zinc-blende Si₀.₅Ge₀.₅ [F4̄3m, #216], Co_Si defect, chemically ordered alloy, total spin moment of 2 μ_B in the -1 charge state and 3 μ_B in the -2 charge state
functional: HISS
remark: the carrier changes its orbital on the way; such barriers missed their lab check, and real ones can be far lower
ΔEb for electron capture, q = -1 (classical, from potential energy curves along the configuration coordinate): 0.50 eV
electron capture barrier from Marcus theory (initial charge state -1): 0.58 eV
Marcus hole-capture barrier, q = -2: 0.72 eV

amorphous SiO₂ containing one OH for every six silicon atoms (simulated as Si₃₆O₇₅H₆), reaction Si-O + HCl → Si-Cl + H-O of one molecule with one Si-O bond, site selected as typical, Si–O distance 1.59 Å, first shell of 4 O for the attacked Si and 2 Si for the leaving O, Si–O–Si = 172°
functional: rev-vdW-DF2 on r2SCAN+rVV10 geometries
remark: the same calculation in r2SCAN+rVV10 missed its lab check on reaction energies; the glass is a bond-switching model; the attacked bond doesn't fully break
E(product) − E(empty glass) − E(free molecule): 1.04 eV